Computed values

Within r²SCAN+rVV10, MoN(10-11) [P6_3mc]/NbB(111) [Cmcm] is found to have a work of separation of 4.51 J/m², a shortest distance across of 1.98 Å and a contact potential of -0.41 eV.
Nb3B2(100) [P4/mbm]/CoSi2(111) [Fm-3m] was studied in r²SCAN+rVV10, where its work of separation equals 4.42 J/m², its shortest distance across equals 2.01 Å and its contact potential equals -1.75 eV.